At the HSE06+D3(BJ) level, PtO2 (P63mc) (-2% biaxial strain in the (0001) plane) shows a calculated minimum vertical band gap of 3.558 eV.
According to HSE06, AlRh (Cmme, #67) has a volume of 13.7 Å³/atom.
At the PBEsol level, Au3TaSe4 (P-43m) (remark: doubtful) shows an orientationally averaged electronic relative permittivity εr,∞ of 8.703 and a n_avg (long-wavelength limit, mean over directions) of 2.950.
According to r²SCAN+SOC, Hf2SiO (P63/mmc, #194) ((0001) plane strained biaxially by +0.5%) has a density of states within about 0.2 eV of the Fermi energy of 0.272 states/eV per atom, an elastic strain energy of 0.550 meV atom⁻¹ and a half-trace of the in-plane stress tensor (compression negative) of 1.215 GPa.
At the r²SCAN level, Cu2AgB (R3m) (on the lattice of Pd2AgB) shows a basal-plane ρλ of 9.536 10⁻¹⁶ Ω m² and a c-axis resistivity scaling figure of merit (ρ0λ) of 12.37 10⁻¹⁶ Ω m².
At the HSE06 level, IrMoTaTi (F-43m, #216) shows a calculated VBM–CBM gap of 0.00 eV.
According to PBEsol+D3(BJ), Ba2InO3Br (P4/nmm) (-1% biaxial strain in the (001) plane) has an elastic strain energy of 2.012 meV atom⁻¹ and a half-trace of the in-plane stress tensor (compression negative) of -1.702 GPa.
At the PBEsol level, MoPt (Pmma) (+3.6% shear strain between [010] and [001]) shows a min. optical phonon freq. at Γ (imag. as negative) of 93.08 cm-1.